Calculated properties

MgPt₃H [Pm3̄m, #221] by PBE => calculated bandgap energy 0.00 eV
Pd₄Cu₃Zn [Im3̄m, #229] by PBEsol => ρ(300 K) 2.9 micro-ohm cm
Li2ZnS2 [P-4m2] by r²SCAN+rVV10 => calculated bandgap energy 3.20 eV
Mg2Hg [P4/nmm] by r2SCAN => magnetic moment 0.00 μ_B/atom
Zr₂Nb₂MoAl [Ama2, #40] by isotropic Eliashberg theory in r²SCAN => isotropic Eliashberg Tc (r2SCAN) 10.3 K
Ca₃MgGe₅O₁₄ [P321, #150] by r2SCAN => calculated direct band gap 3.88 eV
ZrAsS [P4/nmm, #129] by r2SCAN => crystallographic density Dx 5.96 g/cm3, energy relative to the most stable decomposition products 133 meV per atom, electronic DOS g(EF) 0.41 per eV per atom
Na2SnI4 [Cmcm] by r²SCAN+rVV10 => average volume per atom 37.1 Å³/atom